Calculated properties

| compound | space group | case | method | electronic density of states near the Fermi level (within about 0.2 eV) [states/eV per atom] |
|---|---|---|---|---|
| 1T-NiTe2 | P-3m1 | (10-10) surface, 10.0 Å film | r²SCAN+rVV10 | 0.496 |
| tetragonal diplatinum silicide (Pt2Si) | No. 139 | (101) slab, 9.8 Å film | PBE | 0.281 |
| orthorhombic ordered TaAs0.5P0.5 | No. 44 | (100) slab, 5.0 Å film | PBEsol | 0.706 |
| Ti2CN | R-3m | (10-10) surface, 3.5 Å film | rev-vdW-DF2 | 0.378 |